α-cristobalite SiO2(101) slab bearing 4.9 single silanols (≡Si-OH) per square nanometer of surface, band of the O-H stretch of hydrogen-bonded OH bonded to Si (the higher in wavenumber of 2 such; one mode per cell) at the reacting site after the step O-H* + Hf(MeCp)2Me(OMe) → O-Hf(MeCp)2(OMe)* + CH4, lateral cell size 1.6 nm² by r2SCAN+rVV10 (remark: the product may have lower forms) -> mean length of the stretching bonds 0.975 Å, Cartesian force constant between the bond's two atoms (along the bond) 43.0 eV/Å², hydrogen-bond length from H to O 1.88 Å
low-density a-InGaZnO4 (ρ = 5.53 g/cm³), Ga atom (bonded to 4 O at 1.79 to 1.86 Å), defect-free, melt-quenched sample 7 by r2SCAN with semicore states (remark: such values missed their lab check; a learned potential made the glass; the sign means little, as η is near 1) -> quadrupole coupling C_Q of ⁷¹Ga 20.0 MHz
monoclinic As2Se3 (P21/c), Si on Se's site, on the 4e site with 2 As neighbours at a mean 2.43 Å by G₀W₀@r2SCAN + r2SCAN+rVV10 relaxation energies (remark: a charge may not be stable; not converged with the cell's size; not checked against measurements) -> transition level above valence band (+1/0) 0.76 eV
fcc copper(111) / fcc iridium(111), intermixed interface with ~25% of atoms randomly swapped between its two planes, lowest-energy of 3 small models, bottom crystal first, 13:12 matched surface cells, up to 1.7% strain, close-packed rows mutually rotated by 16° by PBEsol+SOC + Landauer transport (remark: the same calculation in r2SCAN missed its lab check on sharp joins of pure metals; the mixing is imposed, and needn't be stable) -> specific resistance 0.686 fΩ m², mean electron reflection probability (incident from the lower Cu) 35.8 %, mean electron reflection probability (incident from the upper Ir) 62.0 %, Landauer conductance per area 0.7124 ×10¹⁵ S/m²
the gas-phase reaction SnCl3(OPh) → SnCl3 + OPh by a collision-limit estimate on ωB97M(2)//PBE0-D3(BJ) (remark: not checked against measurements) -> log10 of an upper bound on the high-pressure rate constant in s⁻¹ (200 °C) -7.8, log10 of an upper bound on the high-pressure rate constant in s⁻¹ (300 °C) -3.1, log10 of an upper bound on the high-pressure rate constant in s⁻¹ (400 °C) 0.2
a-SiBCN containing 8 at.% H (Si28B24N54C8H10 cell), reaction Si-C + NH3 → Si-NH2 + H-C of one molecule with one Si-C bond, single typical site: bond length 1.88 Å, Si under attack with 3 N and 1 C neighbors, departing C with 1 B and 3 Si neighbors and angles to the bond of 77°, 99° and 115° by PBE0-D3(BJ) on r2SCAN+rVV10 geometries (remark: the same calculation in r2SCAN+rVV10 missed its lab check on reaction energies; the glass is a bond-switching model; this glass's gap and easiest reactions may be those of defects; counted from a lower form of the glass) -> reaction energy (from the free gas and the empty glass, negative if favourable) 0.15 eV
an isolated pair of neutral O and F atoms, lowest electronic state found, head-on collision, by centre-of-mass energy by scalar-relativistic r2SCAN (remark: not checked against measurements) -> distance of closest approach (at 1 eV) 1.050 Å, distance of closest approach (at 3 eV) 1.000 Å, distance of closest approach (at 10 eV) 0.898 Å, distance of closest approach (at 100 eV) 0.592 Å, distance of closest approach (at 300 eV) 0.4315 Å, distance of closest approach (at 1000 eV) 0.2653 Å
ZrNiH3 (Cmcm, no. 63), relaxed using the r2SCAN functional, a the shortest axis and b the longest by r2SCAN -> ballistic conductance per area (across the (111) plane) 0.568 ×10¹⁵ S/m²
gas-phase reaction CdF2 → CdF + F by r2SCAN-D4//PBE0-D3(BJ) -> bond dissociation enthalpy at 298 K 428.6 kJ/mol
reaction VBr4(g) → VBr3(g) + Br(g) by ωB97M-V//ωB97X-D3(BJ) (remark: not checked against measurements; unsure, as CCSD(T) disagrees) -> bond dissociation energy at 0 K 2.11 eV
Cu(111) slab with a single B-for-Cu substitution at 2.1 Å depth by BEEF-vdW on rescaled rev-vdW-DF2 geometries (remark: the same calculation in rev-vdW-DF2 missed its lab check on pure metals) -> substitution energy (B taken from gaseous BH3 minus 3/2 H2, Cu returned to solid Cu) 0.97 eV, segregation energy (from the like site 4.1 Å deep, negative if this site is favored) -0.06 eV
B2 NiAl (Pm-3m), Ru on Ni's site by PBEsol (remark: not checked against measurements) -> relaxation volume 3.6 Å³, slope of the formation energy with tensile biaxial strain in the (001) plane -27 meV/%, slope of the formation energy with tensile strain under uniaxial stress along [100] -8 meV/%
reaction Mo((CH3)3CNH)((CH3)3CN)(NH2)* → Mo((CH3)3CNH)((CH3)3CN)(NH)* + H* on Mo/N-terminated β-Mo2N(001) by RPBE//rev-vdW-DF2 (remark: the program warned about an electronic state) -> activation barrier from the adsorbed reactant 1.05 eV
CuAu-ordered GaAlAs2 (P-4m2, no. 115), Mo-for-Ga substitution (Mo_Ga), ordered alloy by DD-RSH-CAM -> highest stable charge 1 e, lowest stable charge -1 e
homogeneous gas reaction in which NiCl2 oxidatively adds NH3 to afford NiH(NH2)Cl2 by PW6B95-D3(BJ)//ωB97X-D3(BJ) (ωB97X-V for some structures) (remark: the same calculation in ωB97M-V missed its lab check on transition metals' reaction enthalpies; spin-contaminated; a species has a lower, rearranged form) -> reaction enthalpy at 298 K 206.3 kJ/mol
loss of one H atom from adsorbed SiHOH to the Mo(110) surface, leaving SiOH* and H* by r2SCAN+rVV10//rev-vdW-DF2 (remark: not checked against measurements) -> reaction energy (each species adsorbed separately) -0.42 eV
wurtzite-type GaN with boron substituted on 16.7% of the cation sites, (0001) film, +1% biaxial strain, one Ga40B8N48 SQS, single-domain by r2SCAN+rVV10 (remark: not checked against measurements; linear only in small strains) -> elastic constant C11 377 GPa, elastic constant C12 127 GPa, elastic constant C13 125 GPa, elastic constant C33 296 GPa, elastic constant C44 110 GPa
tetragonal (P42/nmc) phase of HfO2 doped with Cd on 9.38% of cation sites, with 4.69% of the O sites vacant for charge compensation, zero pressure, one Hf29Cd3O61 SQS by LDA (remark: not checked against measurements; the tetragonal cell is distorted, and is tetragonal only on average) -> mean optical permittivity 5.10
aqueous cleavage of the Si-Si bond of SiH3-SiH3 (a cluster model of silicon) by water (helped by H3PO4), direct reaction in 1 M etchant without forming an adduct, 3 extra explicit solvent waters by LC-ωPBE-D3(BJ)/SMD//B3LYP-D4 (remark: this method missed its lab check) -> Gibbs energy of the reactant complex relative to the separated reactants (25 °C) 24.7 kJ/mol, Gibbs energy of the first transition state relative to the separated reactants (Si-O forms, Si-Si breaks and H transfer, 25 °C) 153.6 kJ/mol, Gibbs energy of the intermediate relative to the separated reactants (with the bond broken and a new group on the center, 25 °C) 139.0 kJ/mol, Gibbs energy of the second transition state relative to the separated reactants (3 H transfers, 25 °C) 150.6 kJ/mol, Gibbs energy of the product complex relative to the separated reactants (25 °C) -40.2 kJ/mol
wurtzite GaN with 8.33% Ca and 4.17% Ta on the cation sublattice, zero pressure, one Ga42Ca4Ta2N48 SQS by r2SCAN+rVV10 -> volume per cation site 23.73 Å³, c/a ratio 1.611, mean internal parameter u 0.3791
Ga2O3 in the amorphous phase, O atom (bonded to 4 Ga; to 3 Ga without the defect; 2.70 Å from the defect) at an O vacancy (charge 0; the missing O was bonded to 3 Ga; nearest metals Ga at 1.2 Å, Ga at 1.9 Å, Ga at 2.5 Å, Ga at 3.3 Å and Ga at 3.4 Å) by r2SCAN (remark: not checked against measurements; a learned potential made the glass; includes a lasting rearrangement of the glass; with the core hole its sign may differ) -> initial-state O 1s binding-energy shift (relative to its element's mean in the defect-free film) 0.10 eV, initial-state O 1s binding-energy shift (relative to the same atom without the defect) 0.19 eV
wurtzite AlN, N-N pair (N_i–N_i), charge 0, atom: N with 2 N at 1.26 to 1.39 Å and 2 Al at 1.81 to 2.28 Å, part of the defect by HSE06 ΔSCF on r2SCAN geometries (remark: such values missed their lab check) -> core-level N 1s binding-energy shift (relative to the perfect crystal) 3.78 eV
amorphous indium gallium zinc oxide with an atomic ratio of In:Ga:Zn = 10:1:1, In atom (bonded to 4 O; to 5 O without the defect; 2.30 Å from the defect) at an O vacancy (charge +2; the missing O was bonded to 3 In; nearest metals In at 2.1 Å, In at 2.3 Å, In at 2.5 Å, In at 2.9 Å and In at 3.4 Å) by r2SCAN (remark: such values missed their lab check, which had only other elements; a learned potential made the glass) -> quadrupole coupling C_Q of ¹¹⁵In 209 MHz, field-gradient asymmetry η 0.36
reaction Ti(N(CH3)2)(NH2)(Cp)* → Ti(N(CH3)2)Cp(NH)* + H* on N/Ti-terminated TiN(100) by harmonic transition-state theory on rev-vdW-DF2 (remark: this method missed its lab check on barriers) -> log10 of the forward rate constant in s⁻¹ (200 °C) 4.2, log10 of the forward rate constant in s⁻¹ (300 °C) 5.7, log10 of the forward rate constant in s⁻¹ (400 °C) 6.7, log10 of the backward rate constant in s⁻¹ (300 °C, per site at unit coverages) 7.5